niobium metal, thin (001)-oriented layer, about 14 Å thick, with titanium in place of the outermost niobium; HSE12 (remark: doubtful); electron work function 4.04 eV
In4Se3S (Pmm2), neutral S-on-Se antisite (site 3 of 3), 32-atom cell; HSE06+D3(BJ); calculated largest gap near E_F 1.281 eV; calculated gap between the highest occupied and lowest unoccupied levels 1.281 eV
Hf6Fe5Ni (Immm, No. 71), neutral vacancy on the Fe sublattice (V(Fe)) (site 2 of 3), periodic cell with 24 atoms; mBEEF; mean density of states in a window of roughly ±0.4 eV centred on E_F 0.541 states/eV per atom
Zr3Cr2N5 (100) surface (C2/m, No. 12), 13.1-Å-thick slab; r2SCAN meta-GGA; mean density of states in a window of roughly ±0.2 eV centred on E_F 0.189 states/eV per atom; spin polarisation near the Fermi level -53.67 %; largest atomic spin magnetic moment 3.077 μ_B
Pd6Se7Cl (Pm, No. 6), two solute atoms far from each other; DFT (PBEsol); mean density of states in a window of roughly ±0.4 eV centred on E_F 0.546 states/eV per atom; pair interaction energy E_int (negative values indicate attraction) -0.046 eV
Pd2Ag2Al (110) surface (I4/mmm, No. 139), 4.1-Å-thick slab; DFT (PBEsol); surface energy γ 1.42 J m-2
TiV2 (Fd-3m, No. 227), Nb incorporated on the Ti sublattice (Nb(Ti)), 1 out of 8; r2SCAN meta-GGA; mean density of states in a window of roughly ±0.4 eV centred on E_F 2.038 states/eV per atom
BaLa5S8 (I-4, No. 82), neutral vacancy on the La sublattice (V(La)) (site 1 of 2), periodic cell with 28 atoms; r2SCAN meta-GGA; mean radial displacement of the defect's first coordination shell (positive outward) 0.146 Å; largest displacement of a host atom 0.172 Å
ZnO (F-43m), H substituting for O, 1 in 16; HSE06 hybrid DFT; calculated largest gap near E_F 2.786 eV; calculated gap between the highest occupied and lowest unoccupied levels 0.000 eV; vs expt.: undoped ZnO (zinc blende, F-43m): band gap = 3.27 eV
Ca2IrCuN (P4/mmm, No. 123), Sb incorporated on the Ir sublattice (Sb(Ir)), 1 out of 6; r2SCAN meta-GGA; mean density of states in a window of roughly ±0.4 eV centred on E_F 0.316 states/eV per atom
NbRuCo (10-10) surface (P6_3/mmc, No. 194), 14.5-Å-thick slab; r2SCAN meta-GGA (remark: doubtful); mean density of states in a window of roughly ±0.2 eV centred on E_F 0.527 states/eV per atom; spin polarisation near the Fermi level -18.33 %; largest atomic spin magnetic moment 1.492 μ_B
Cu3AsS4 (P-43m, No. 215), Pd incorporated on the As sublattice (Pd(As)), 1 out of 4; PET-OMAD-S (machine-learned potential); substitution energy 0.26 eV
La6CO5 (C2/m, No. 12), neutral vacancy on the O sublattice (V(O)) (site 1 of 3), 36-atom supercell, elemental reference states; DFT (PBEsol); E_form 6.46 eV
Ni2CuAl2 (R3m, No. 160), neutral Ni antisite on the Cu site (Ni(Cu)), 35-atom supercell, elemental reference states; HSE06 hybrid DFT (remark: doubtful: it includes the strain energy of another functional's geometry); E_form -0.19 eV
HfTa4CN3 (Cm, No. 8); r2SCAN meta-GGA; mean density of states in a window of roughly ±0.4 eV centred on E_F 0.359 states/eV per atom; energy of mixing ΔE_mix (reference states: HfTa4N4 and HfTa4C4, both in space group I4/m) 8.368 meV per atom
Nb2TiC3 (010) surface (C2/m, No. 12), 9.3-Å-thick slab; HSE06 hybrid DFT (remark: doubtful: it includes the strain energy of another functional's geometry); surface energy γ 3.58 J m-2
SrPb2C3O9 (C2, No. 5); MACE-MPA-0 (machine-learned potential) (remark: doubtful: the cell and its end members may not have kept one structure); energy of mixing ΔE_mix (reference states: PbCO3 and SrCO3, both in space group R32) 0.261 meV per atom
HfNb2N (100) surface (P4/nmm, No. 129), 9.7-Å-thick slab; DFT (PBEsol); calculated band gap 0.00 eV
BaIr2 (001) surface (P4_332, No. 212), 8.4-Å-thick slab; HSE06 hybrid DFT; mean density of states in a window of roughly ±0.2 eV centred on E_F 0.478 states/eV per atom
BaAg2Al2 (P4/nmm), (100) surface, 9.2 Å film; HSEsol (remark: doubtful: it includes the strain energy of another functional's geometry); surface energy γ 0.83 J m-2
Ga2AlNP2 (I-4m2), (100) surface, 3.6 Å film; HSE06 hybrid DFT; calculated direct band gap 2.079 eV
RbCl2F (010) surface (Cm, No. 8), 4.6-Å-thick slab; HISS; calculated direct band gap 5.514 eV
Pt2Pd (I4/mmm, No. 139); r2SCAN+D3(BJ)-ATM; volume 15.0 A^3/atom
wolframite-type scandium orthoniobate (P2/c, No. 13), Ba incorporated on the Nb sublattice (Ba(Nb)), 1 out of 4; DFT (PBEsol); largest atomic spin magnetic moment 0.444 μ_B
ZnAlPS, (11-20) film, about 13 Å thick (on the ordered crystal's own axes), with N for the outermost P; DFT (PBEsol); EA 3.72 eV
L12 Fe3Pd (Pm-3m); HSE06 hybrid DFT; net spin moment 2.38 μB/atom
Zr2AgS4 (I41/amd), Ta substituting for Zr, 1 in 8; DFT (PBEsol); substitution energy 1.92 eV
LaScNi2Si2, thin (11-20)-oriented layer, thickness ≈ 8 Å, indices referred to the ordered cell, Y substituted for the outermost La; DFT (PBEsol); mean distance to the closest neighbouring atom 2.483 Å; geometric thickness (center to center of the outermost atoms) 6.374 Å; distance from a substituted site to the nearest host atom in the film 2.896 Å
Ba2MnO4 (100) surface (I4/mmm, No. 139), 9.8-Å-thick slab; HSE03 (remark: not the ground state); net spin moment 0.50 μB/atom
Mg6SSe5 (C2/m, No. 12); MACE-MPA-0 (machine-learned potential); E_form -1.27 eV/atom
Ge15Si (Fmm2, No. 42), Ga incorporated on the Ge sublattice (Ga(Ge)) (site 4 of 5), 1 out of 30; HSE06 hybrid DFT (remark: doubtful: it includes the strain energy of another functional's geometry); substitution energy 0.38 eV
Hf2Ga5 (P4/mbm, No. 127); OFR2; mean density of states in a window of roughly ±0.4 eV centred on E_F 0.478 states/eV per atom